Simulation summary

DFT-HSE06 predicts that tetragonal LiBiOTe in P4/nmm has a magnetization M of 0.00 μB per atom.

r2SCAN+rVV10 gives trigonal RhPt2 in P-3m1 (remark: the magnetic order is undecided) a magnetization M of 0.00 μB per atom.

r2SCANh predicts that triclinic ordered Mg2.875Cd0.125N2 in P1 has a magnetization M of 0.00 μB per atom.

DFT-r2SCAN gives hexagonal ScAg3Hg2 in P-62m a calculated electronic band gap of 0.00 eV.